First-principles data

At the r²SCAN level, Co4GeSi7 (Fd-3m) shows a K0 of 191 GPa. At the HSE level, Li3Sr2SbO6 (Fddd, no. 70) shows a calculated direct band gap of 4.70 eV and a calculated Eg (with SOC) of 4.70 eV. According to r²SCAN, the (10-11) surface of ScNi4Si (P63/mmc) (no spin) has a specific surface energy of 1.94 J m⁻². According to r²SCAN, averaged at 300 K, over all directions, CaO (I4/m, no. 87) has an average hole effective mass of 1.39 mₑ.